Simulation summary

MnFePd6 (Fm-3m), +3% biaxial strain in the (001) plane, other dimensions held by PBEsol → net magnetization 1.1 μB/atom